Computed values

ωB97M-V//ωB97X-D3(BJ) run on the gas-phase dissociation TiF4(C2H4)⁺ (in loosely held pieces) → TiF4 + C2H4⁺ (remark: not checked against measurements) finished: dissociation energy at 0 K = 0.34 eV
ωB97M-V//ωB97X-D3(BJ) run on the gas-phase dissociation InHEt2⁺ → InHEt⁺ + C2H5 (remark: not checked against measurements) finished: dissociation energy at 0 K = 0.81 eV
ωB97M-V//ωB97X-D3(BJ) run on gas-phase dissociation GeH3(NEt2)⁺ → GeH2(NEt2) + H⁺ (remark: not checked against measurements) finished: dissociation energy at 0 K = 9.27 eV
ωB97M-V//ωB97X-D3(BJ) run on gas-phase dissociation NiF(acac)⁺ → NiF⁺ + acac, acac: acetylacetonato (remark: not checked against measurements; a ground state's spin is unsure; spin-contaminated) finished: dissociation energy at 0 K = 4.62 eV
ωB97M-V//ωB97X-D3(BJ) run on reaction AuCl⁻(g) → Au(g) + Cl⁻(g) (remark: not checked against measurements) finished: dissociation energy at 0 K = 1.40 eV
ωB97M-V//ωB97X-D3(BJ) run on the gas-phase dissociation nPr⁺ (rearranged) → C2H5⁺ + CH2, parent molecule: propyl radical (remark: not checked against measurements) finished: dissociation energy at 0 K = 5.10 eV
ωB97M-V//ωB97X-D3(BJ) run on the gas-phase dissociation Cu(allyl)⁺ → Cu + allyl⁺ (remark: not checked against measurements) finished: dissociation energy at 0 K = 2.56 eV
ωB97M-V//ωB97X-D3(BJ) run on the gas-phase dissociation Sn(SH)2⁻ → Sn(SH) + SH⁻ (remark: not checked against measurements) finished: dissociation energy at 0 K = 1.98 eV
ωB97M-V//ωB97X-D3(BJ) run on the gas-phase dissociation ZnH(NiPr2)⁺ → ZnH + NiPr2⁺ (rearranged) (remark: not checked against measurements) finished: dissociation energy at 0 K = 0.97 eV
ωB97M-V//ωB97X-D3(BJ) run on gas-phase dissociation TaF4(NHMe)⁺ → TaF3(NHMe) + F⁺ (remark: not checked against measurements) finished: dissociation energy at 0 K = 14.39 eV
ωB97M-V//ωB97X-D3(BJ) run on gas-phase dissociation Ru(CO)2(PMe3)⁺ → Ru(CO)2 + PMe3⁺ (remark: not checked against measurements) finished: dissociation energy at 0 K = 3.54 eV
ωB97M-V//ωB97X-D3(BJ) run on formation of the H⁺ fragment ion from gaseous GaH2(OH2)⁺ by neutral loss of GaH(OH2) (remark: not checked against measurements) finished: dissociation energy at 0 K = 9.44 eV
ωB97M-V//ωB97X-D3(BJ) run on gas-phase dissociation MoOCl(OiPr)⁺ → MoCl(OiPr)⁺ + O (remark: not checked against measurements) finished: dissociation energy at 0 K = 5.79 eV
ωB97M-V//ωB97X-D3(BJ) run on unimolecular decomposition CrO2F2⁻ → O⁻ + CrOF2 in vacuum (remark: not checked against measurements; unsure, as CCSD(T) disagrees; the double hybrid and the other functionals disagree) finished: dissociation energy at 0 K = 5.81 eV
ωB97M-V//ωB97X-D3(BJ) run on the gas-phase dissociation GaOCl⁺ → GaCl + O⁺ (remark: not checked against measurements) finished: dissociation energy at 0 K = 6.68 eV
ωB97M-V//ωB97X-D3(BJ) run on the gas-phase dissociation ReO2Cl3⁺ → ReOCl3⁺ + O (remark: not checked against measurements) finished: dissociation energy at 0 K = 2.79 eV